Calculations on a C atom (in a molecule with no bond to the surface; bonded to 3 H and O) of intact adsorbed Hf(MeCp)2Me(OMe) on amorphous SiO₂ with 4.1 Si-CH₃ groups/nm² (θ = 0.69 nm⁻²) with r2SCAN on r2SCAN+rVV10 geometries (remark: one small patch, and a learned potential made the glass) yield a ground-state partial charge on C from Bader analysis of 0.59 e, an atoms-in-molecules (AIM) charge on C with the core vacancy present and its charge counted of -0.51 e and a gain in QTAIM electron population of the adsorbate due to the core hole (exaggerates the charge transfer) of 0.04.
Calculations on gaseous Rh(acac)3⁻ (doublet, anion of: tris(acetylacetonato)rhodium) with ωB97X-D3(BJ) yield a zero-point energy E_ZP of 9.207 eV.
Calculations on the removal of one surface atom as PtH(g) on clean Pt(111) surface after uptake of 3.7 H atoms/nm² (simulation cell with a 0.80 nm² cross-section parallel to the surface) with r2SCAN+rVV10 (remark: not checked against measurements; an upper bound; r2SCAN+rVV10's magnetism here may be an artefact) yield a removal energy of the most easily removed site found, with surface species providing any ligands of 6.60 eV.
With r²SCAN, we obtain for As on the Hf site in m-hafnium(IV) oxide (charge -1, atom: O with 1 As at 1.87 Å and 2 Hf at 2.11 to 2.12 Å, 1.9 Å from the defect) a ground-state q_Bader(O) of -1.27 e and a shift in the QTAIM atomic charge of O from its value in the defect-free crystal of 0.02 e.
With PBEsol (partly with r2SCAN force constants) + T-matrix and Boltzmann transport, we obtain for Zn on the Ga site in gallium(III) antimonide-I (charge state -1, free-carrier scattering neglected, defect concentration 1 × 10²⁰ cm⁻³) (remark: the same calculation in r2SCAN missed its lab check on dopants that give free carriers; the defect's scattering is probably a little low; the host's gap nearly or wholly closes in this functional) a phonon thermal conductivity at 300 K with mean free paths limited to 20 nm by boundary scattering of 3.93 W/(m·K), a phonon thermal conductivity at 300 K with mean free paths limited to 100 nm by boundary scattering of 8.76 W/(m·K) and a phonon thermal conductivity at 300 K with mean free paths limited to 1000 nm by boundary scattering of 17.8 W/(m·K).
With scalar-relativistic r2SCAN, we obtain for an isolated pair of neutral B and Re atoms (lowest electronic state found) an energy of the second-lowest electron configuration found relative to the lowest at r = 0.7 Å of 0.51 eV, an energy of the second-lowest electron configuration found relative to the lowest at r = 0.8 Å of 0.06 eV, an energy of the second-lowest electron configuration found relative to the lowest at r = 0.9 Å of 0.56 eV, an energy of the second-lowest electron configuration found relative to the lowest at r = 1 Å of 0.12 eV, an energy of the second-lowest electron configuration found relative to the lowest at r = 1.1 Å of 0.58 eV and an energy of the second-lowest electron configuration found relative to the lowest at r = 1.3 Å of 0.89 eV.
Calculations on CH₃CH/Mo(110) with rev-vdW-DF2 yield a shortest C-Mo distance (adsorbate C, surface Mo) of 2.15 Å, a shortest H-Mo distance (adsorbate H, surface Mo) of 2.01 Å, a longest C-H bond length in the adsorbate of 1.18 Å and a C–C bond length in the adsorbate of 1.51 Å.
With transition-state theory on ωB97M-V//PBE0-D3(BJ), we obtain for the gas-phase reaction SnCl3(OMe) → SnHCl3 + HCHO (remark: not checked against measurements) a lg(k∞/s⁻¹) at T = 200 °C of -12.5, a lg(k∞/s⁻¹) at T = 300 °C of -8.0 and a lg(k∞/s⁻¹) at T = 400 °C of -4.8.
Calculations on interstitial Sc in cubic AlSc in No. 221 (scandium split-interstitial pair centered on an scandium lattice site, approx. ⟨101⟩-oriented) with PBEsol + dilute-defect thermodynamics (remark: not checked against measurements) yield an apparent defect formation energy at 300 °C, stoichiometric composition of 4.10 eV, an effective formation energy at 300 °C with 0.2 at.% excess Al of 4.60 eV and an effective formation energy at 300 °C with 0.2 at.% excess Sc of 3.63 eV.
Calculations on the second intermediate in the aqueous cleavage of the Zr-O bond of Zr(OH)2F-OZr(OH)3 (a cluster model of ZrO2) by HF with H3O⁺ (3 further explicit waters, etchant at 1 mol/L, its parts already together, a path on which the metal first binds the new group; at this point: with the bond whole and a new group other than water on the metal) with ωB97M-V/SMD//B3LYP-D4 yield a Zr-O WBO (bond to leaving group) of 0.51, an IAO charge on the central Zr atom of 1.87 e and a net atomic charge of the leaving O from IAO population analysis of -0.81 e.
Calculations on the gas-phase dissociation MoO2(OMe)2⁻ → MoO(OMe)2⁻ + O with ωB97M-V//ωB97X-D3(BJ) (remark: not checked against measurements) yield a dissociation energy at 0 K of 6.72 eV.
Calculations on an In atom (bonded to 5 O at 2.07 to 2.27 Å) in amorphous oxide with a metal composition of In:Ga:Zn = 2:1:2 (melt-quench model no. 1, without defects) with r²SCAN (remark: such values missed their lab check, which had only other elements; a learned potential made the glass) yield an indium-115 quadrupolar coupling C_Q of 207 MHz and an electric field gradient asymmetry parameter of 0.73.
With HSE06, we obtain for N on the O site in cubic magnesium monoxide in No. 225 (charge +1, spin 1, about D3d symmetry, nucleus: O with 6 Mg at 2.10 to 2.15 Å, 2.92 Å from the atom with the most spin, mean of 6 alike) a p-orbital spin population in the atom's PAW sphere of 0.048 electrons.
With rev-vdW-DF2//r2SCAN+rVV10, we obtain for a full inhibitor layer of butylamine (bound by BuNH2 → C4H11N*) on amorphous Si₃N₄ surface with 4.3 NH₂ nm⁻² and 4.3 NH nm⁻² (inhibitor coverage 1.7 nm⁻² (molecules), 1.16 nm² cell) (remark: r2SCAN+rVV10 missed its lab check on layers' densities and losses; another form might fill its gaps; one patch of a glass that a learned potential made; sensitive to the site; the slab has a lower form) an average energy change of the reaction per molecule of -0.79 eV and a reaction energy for re-adsorption of the most weakly bound molecule of -0.63 eV.
Calculations on a surface Al atom (bonded to 6 Ni and 2 Al, and to 2 F of the adsorbate; 0.2 Å above the adsorbate-free surface's top heavy atom) beside reacted XeF2 (split into Xe (with no bond to the surface) and 2 × F (on Al)) on clean NiAl(110) surface (θ = 1.08 nm⁻²) with r2SCAN on r2SCAN+rVV10 geometries (remark: other products may be lower) yield a ground-state partial charge on Al from Bader analysis of 1.98 e and an atoms-in-molecules (AIM) charge on Al with the core vacancy present and its charge counted of 0.98 e.
Calculations on gaseous Sb(OEt)3 (name: triethoxoantimony) with ωB97M-V//ωB97X-D3(BJ) yield a positive-ion energy change on relaxing from the neutral's geometry (ion undergoes rearrangement) of -1.01 eV.
With LAK on r2SCAN geometries, we obtain for an In atom (neighbours O at 2.07, 2.10, 2.13, 2.14 and 2.36 Å; nearest metal Ga at 3.13 Å; 4.28 Å from the defect) at an O vacancy (charge +1; the missing O was bonded to 1 In, 1 Ga and 2 Zn; nearest metals Zn at 1.8 Å, In at 2.0 Å, Zn at 2.3 Å, Ga at 2.5 Å and Zn at 3.2 Å) in amorphous oxide with a metal composition of In:Ga:Zn = 1:1:2 (remark: not checked against measurements; a learned potential made the glass; it may ionize in a larger cell; the isotropic part lacks core polarization; this form is never the stable one in HSE06) an isotropic part of the ¹¹⁵In hyperfine tensor of 60.8 MHz, an A_min(¹¹⁵In) (hyperfine principal value of smallest magnitude) of 59.7 MHz, a principal value of A(¹¹⁵In) with the second-largest magnitude of 60.5 MHz and a principal value of A(¹¹⁵In) with the largest magnitude of 62.3 MHz.
With HSE06 on r2SCAN+rVV10 geometries, we obtain for (Al, Ta) co-doped rutile TiO₂ with 2 Al and 2 Ta on Ti sites in 8 formula units (lowest arrangement found, stress-free, space group Imma) (remark: not checked against measurements) a theoretical energy gap of 3.7 eV.
Calculations on thermal ALD of Ni2Si on Ni-terminated δ-Ni2Si(100) (axes b < a < c) from Ni(iPr-dad)2, then SiH4 (doses: 10 Pa for 2 s then 100 Pa for 10 s, with 5 s purges, iPr-dad: 1,4-diisopropyl-1,4-diazabutadiene) with a mean-field microkinetic model on rev-vdW-DF2 (worse than guessing on published processes) (remark: this model missed its lab check; growth from the precursor alone may be false; the model has no sink for the precursor's carbon, so any that stays limits growth; saturation is unsure, as dense layers rebuild the surface; no growth of Ni2Si, with solid SiC favoured; that may be false, as this functional puts deposition too far uphill) yield a net GPC (Ni, 400 °C) of 0.00 atoms/nm² and a net GPC (Si, 400 °C) of 0.00 atoms/nm².
With r2SCAN + T-matrix and Boltzmann transport, we obtain for Al on the Si site in zinc-blende Ge₀.₅Si₀.₅ in No. 216 (ordered cell, defect charge -1, defect density 1e20 cm⁻³, scattering by free carriers not included) (remark: this method missed its lab check on dopants that give free carriers; the change in the bonds probably reaches beyond the atoms calculated; the real, disordered material conducts heat much less well) a mean inverse phonon lifetime at 0.5 THz from defect-induced force-constant changes alone of 0.0026 ns⁻¹, a mean inverse phonon lifetime at 1 THz from defect-induced force-constant changes alone of 0.044 ns⁻¹, a mean inverse phonon lifetime at 1.5 THz from defect-induced force-constant changes alone of 0.27 ns⁻¹, a mean inverse phonon lifetime at 2 THz from defect-induced force-constant changes alone of 1.3 ns⁻¹, a mean inverse phonon lifetime at 3 THz from defect-induced force-constant changes alone of 29 ns⁻¹ and a mean inverse phonon lifetime at 4 THz from defect-induced force-constant changes alone of 19 ns⁻¹.
With r2SCAN+rVV10, we obtain for AlN (wurtzite), In content 4.17% and La content 4.17% of cation sites (σ = 0, monodomain, single SQS configuration, Al₄₄In₂La₂N₄₈) (remark: not checked against measurements) a second-order elastic constant C11 of 358 GPa, a second-order elastic constant C12 of 137 GPa, a second-order elastic constant C13 of 109 GPa, a second-order elastic constant C33 of 355 GPa and a second-order elastic constant C44 of 104 GPa.
With rev-vdW-DF2, we obtain for the reaction CH2N* → CH2* + N* on Si-terminated NbSi2(10-12) (remark: this method missed its lab check; the surface itself rearranges) a barrier height from the adsorbed reactant to the transition state of 0.91 eV.
Calculations on free-standing TiO₂ in the rutile structure (P42/mnm, (001) slab, thickness = 12 cation layers) (uncovered surfaces) with r2SCAN on r2SCAN+rVV10 geometries (remark: not checked against measurements; these methods wrongly put other TiO2 phases below rutile) yield a ΔE vs. bulk rutile (P42/mnm) of 317.9 meV per cation.
Calculations on chlorine trapped by the silicon vacancy in orthorhombic titanium disilicide in No. 70 (Cl adjacent to 5 Ti and 9 Si) with r²SCAN (remark: not checked against measurements) yield a ZPE-uncorrected E_bind(Cl_i–vacancy) with attraction taken as positive of 4.83 eV and a ZPE-corrected binding energy of interstitial chlorine to the vacancy (positive for attraction) of 4.82 eV.
With ωB97M-V/SMD//B3LYP-D4, we obtain for the wet-chemical oxidation of the silicon–tin bond in SiH₂(OH)–SnH₃ (SiGeSn cluster model) by aqueous peracetic acid (3 extra explicit H2O, [etchant] = 1 M, multistep oxidation pathway) (remark: this method missed its lab check) a gas-phase electronic component of the free-energy barrier at 25 °C of 57.2 kJ/mol, a continuum solvation term of the activation Gibbs energy ΔG‡ at 25 °C of -37.5 kJ/mol, a ΔZPVE term in ΔG‡ (25 °C) of -1.6 kJ/mol, a thermal enthalpy correction to ΔG‡ (excluding ZPE) at 25 °C of -2.4 kJ/mol and an entropic barrier −TΔS‡ at 25 °C of 57.0 kJ/mol.
Calculations on monoclinic (P21/c) ZrO2 with La on 12.5% of the cation sites and compensating vacancies on 3.12% of the O sites, with the dopants filling adjacent cation planes in turn, normal to the polar phase's a axis (σ = 0, Zr₂₈La₄O₆₂ supercell) with GGA-PBEsol (remark: not checked against measurements) yield an average high-frequency dielectric constant ε_∞ of 5.21.
Calculations on CHNCH/Ir(111) with r2SCAN+rVV10//rev-vdW-DF2 (remark: the same calculation in rev-vdW-DF2 missed its lab check) yield a formation energy relative to CH₄(g), NH₃(g) and H₂(g) of 3.15 eV.
With r2SCAN-D4//ωB97X-D3(BJ), we obtain for gaseous RhOI (name: iodooxorhodium) (remark: not checked against measurements) an IE_v of 8.99 eV and an adiabatic electron affinity E_ea of 2.75 eV.
Calculations on the conversion of Co(CH₃CH(CH₃)NCHCNCH(CH₃)CH₃) to Co plus CH₃CH(CH₃)NCHCNCH(CH₃)CH₃ (all adsorbed) on a CoSi₂(111) slab terminated by Si atoms with optB88-vdW//rev-vdW-DF2 (remark: this method puts whole depositions too far uphill) yield a ΔE of reaction with adsorbates at infinite separation of 0.17 eV.
Calculations on an In atom (neighbours O at 2.06, 2.18, 2.20, 2.27 and 2.29 Å; nearest metal Zn at 2.92 Å; 2.08 Å from the defect) at an O vacancy (charge +1; the missing O was bonded to 2 In and 1 Ga; nearest metals In at 2.0 Å, Ga at 2.0 Å, In at 2.1 Å, Ga at 3.3 Å and Zn at 3.5 Å) in InGaZnO₄ quenched into the amorphous state at 3 K ps⁻¹ with LAK on r2SCAN geometries (remark: a learned potential made the glass; it may ionize in a larger cell; this form is never the stable one in HSE06) yield a N_s↑ − N_s↓ in the atom's PAW sphere of 0.028 electrons, a p-orbital spin population in the atom's PAW sphere of 0.025 electrons and an on-site d spin population (PAW sphere) of 0.008 electrons.
Calculations on a 4-layer stack of H-MoTe2 in AbA CaC AbA BcB stacking (stacking written from the bottom layer up, anion sites capitalized) with r2SCAN+rVV10 (remark: not checked against measurements) yield a share of the CBM partial charge density in layer 1 from the bottom of 16 %, a share of the CBM partial charge density in layer 2 from the bottom of 48 %, a share of the CBM partial charge density in layer 3 from the bottom of 29 % and a share of the CBM partial charge density in layer 4 from the bottom of 7 %.
Calculations on the Br adatom on the Al-terminated (110) surface of γ-TiAl with detailed balance with unit sticking on r2SCAN+rVV10//rev-vdW-DF2 (remark: the same calculation in rev-vdW-DF2 missed its lab check on binding energies; the slab's lower magnetic state isn't used) yield a log10 of the rate constant for desorption in s⁻¹ at 200 °C of -19.4, a log10 of the rate constant for desorption in s⁻¹ at 300 °C of -13.6 and a log10 of the rate constant for desorption in s⁻¹ at 400 °C of -9.5.